1. Br1 I2 K2 Li1 (space group Immm, no. 71): PET-OMat-S (machine-learned potential) E_f -1.6 eV atom⁻¹
2. beta-cuprous iodide (space group P-3m1, no. 164): rVV10 lowest ω_opt(Γ) (< 0 if imaginary) 29.41 cm^-1
3. Br1 Sb1 Sr2 (space group P4/mmm, no. 123): r²SCAN (remark: without LO-TO splitting) top zone-centre optical mode 146 cm^-1
4. ordered LaGaTe1.5Se0.5 (space group Pm, no. 6): r²SCAN me* 0.59 m0
5. Fe4 Pd1 Ti1 (space group F-43m, no. 216): PBEsol (remark: doubtful) incompressibility 179 GPa
6. silver(I) metaphosphate (space group C2/m, no. 12), with the lattice vectors of AgAsO3: BEEF-vdW theoretical smallest valence-to-conduction band gap at the same k-point 0.574 eV
7. Rb2SeBr4I2 (space group C2/m): PBEsol V/N 35 A^3/atom
8. Al1 Ga3 O8 Ti1 (space group Cm, no. 8), at p = 15 GPa: HSE06 theoretical smallest valence-to-conduction band gap at the same k-point 4.559 eV